Simulation summary

Li5AgAs2 (space group P-4m2) | DD-r2SCANH with spin-orbit coupling | DD-r2SCANH minimum direct gap minus fundamental gap: 0.00 eV
calcium tin sulfide (CaSnS2) (space group #141), gap: own, wavelength: 589, thickness: 500 | r2SCAN with independent particles and r2SCAN+rVV10's gap, at long wavelengths | long-wavelength refractive index (IPA): 3.66 | independent-particle birefringence Δn in the long-wavelength limit: 1.116
CsAg3Re4O16 (space group C2), window: 700 1400 | r2SCAN meta-GGA | position of the strongest Raman peak between 700 and 1400 cm⁻¹: 971 1/cm | scattering efficiency S of the strongest band at Raman shifts from 700 to 1400 cm⁻¹: 305.9 10⁻⁹ per cm and steradian | total Raman scattering efficiency in the 700–1400 cm⁻¹ range (excluding LO modes): 1127.1 10⁻⁹ per cm and steradian | fraction of the full spectrum's integrated Raman intensity due to the strongest line from 700 to 1400 cm⁻¹: 16 % | ω_max(Γ) without LO-TO splitting: 1000 1/cm
lead oxide (PbO) (space group #198) | r2SCAN+rVV10 | magnetic moment per atom: 0.0 Bohr magnetons per atom